Simulation summary

Q: What does r²SCAN give for orthorhombic aluminum tetraoxycarbide (space group Cmc2_1, No. 36) (biaxially strained by +1% in the (001) plane)?
A: The static permittivity is 6.0.

Q: What does PBEsol give for hexagonal zinc telluride (space group P6_3mc, No. 186) (remark: doubtful)?
A: The static permittivity is 11.3.
Measurements on ZnTe (F-43m) find a static permittivity of 9.7.

Task: estimate the PBEsol result for tetragonal BaSrW2O8 (space group I-4m2, No. 119).
Answer: static permittivity 7.3

Task: estimate the PBEsol result for tetragonal Li7O2Cl3 (space group I4/mmm, No. 139).
Answer: static permittivity 16.3

Task: estimate the r²SCAN result for tetragonal Sr2Ca4GeO8 (space group I4/mmm, No. 139).
Answer: static permittivity 15.8

Task: estimate the r²SCAN result for GaAlP2 (space group Cm) (on the lattice of GaAlAs2).
Answer: static permittivity 11.5

Task: estimate the PBEsol result for monoclinic YInGe2O7 (space group C2, No. 5) (biaxially strained by +2% in the (001) plane).
Answer: static permittivity 11.2

Task: estimate the r2SCAN+D3(BJ) result for rhombohedral CaLu2SnO6 (space group R3, No. 146).
Answer: static permittivity 12.0

Q: What does PBEsol give for KGaGeSe4 (space group I-4)?
A: The static permittivity is 8.9.

Task: estimate the PBEsol result for chalcopyrite CuBS2 (biaxially strained by +1.5% in the (100) plane).
Answer: static permittivity 9.9

Task: estimate the r2SCAN+D3(BJ)-ATM result for monoclinic SrCaMgTeO6 (space group Cm, No. 8).
Answer: static permittivity 20.7

Q: What does r²SCAN give for MgCdSn2P4 (space group I-4)?
A: The static permittivity is 11.8.

Task: estimate the r²SCAN result for orthorhombic MgAg2SiS4 (space group Pmn2_1, No. 31).
Answer: static permittivity 7.6

Task: estimate the PBEsol result for LuAlNb2O8 (space group Cm).
Answer: static permittivity 18.3

Task: estimate the PBEsol result for tetragonal Cs2PtF4Cl2 (space group I4/mmm, No. 139) (-2% axial strain in the [001] direction).
Answer: static permittivity 6.9

Q: What does PBEsol give for cubic LiZrRhSi (space group F-43m, No. 216)?
A: The static permittivity is 28.1.

Task: estimate the PBEsol result for LiLaS2 (space group I41/amd).
Answer: static permittivity 47.5

Q: What does PBEsol give for monoclinic Rb2Ra2S3 (space group C2/m, No. 12)?
A: The static permittivity is 7.9.

Task: estimate the r²SCAN result for NaY2AgSe4 (space group P2/m) (at 4 GPa).
Answer: static permittivity 15.5

Task: estimate the r²SCAN result for Be2C3 (space group Pnnm) (+3.6% uniaxial strain along [010], other dimensions held).
Answer: static permittivity 14.3

Q: What does PBEsol give for rhombohedral Na4BaSb2 (space group R-3m, No. 166) (remark: doubtful)?
A: The static permittivity is 21.7.

Q: What does AM05 give for NiAs-type MgTe (space group P63/mmc) (-1.5% biaxial strain in the (11-20) plane)?
A: The static permittivity is 18.1.
When unstrained MgTe (β, wurtzite, P63mc) is measured, the static permittivity is 6.1.

Task: estimate the PBEsol result for tetragonal Li2MgZnAs2 (space group P-4m2, No. 115) (remark: doubtful).
Answer: static permittivity 31.5

Q: What does PBEsol give for Cd2SiS4 (space group I-42m) (+3% uniaxial strain along [100])?
A: The static permittivity is 9.3.

Q: What does PBEsol give for orthorhombic Zn2Cd5Te7 (space group Imm2, No. 44) (remark: doubtful)?
A: The static permittivity is 11.9.

Q: What does PBEsol give for monoclinic strontium pyroniobate (space group C2/m, No. 12)?
A: The static permittivity is 11.9.
Measurements on Sr2Nb2O7 (Cmc21) find a static permittivity of 42 (at 100 kHz).

Q: What does r²SCAN give for Ba3In2O6 (space group I4/mmm)?
A: The static permittivity is 22.2.

Task: estimate the PBEsol result for hexagonal CdHOBr (space group P6_3mc, No. 186) (biaxially strained by +1.5% in the (0001) plane).
Answer: static permittivity 10.1

Task: estimate the r²SCAN result for monoclinic zirconium molybdate (space group C2/c, No. 15) (ε = -2.4% along [010], all other strain components zero).
Answer: static permittivity 13.2

Q: What does PBEsol give for cubic Ag2LiRhH6 (space group Fm-3m, No. 225)?
A: The static permittivity is 25.4.

Task: estimate the r²SCAN result for monoclinic K2LuGaO4 (space group P2/m, No. 10).
Answer: static permittivity 19.2

Task: estimate the PBEsol result for orthorhombic Zn3Se2Te (space group Imm2, No. 44) (biaxially strained by -1.5% in the (001) plane) (remark: doubtful).
Answer: static permittivity 10.8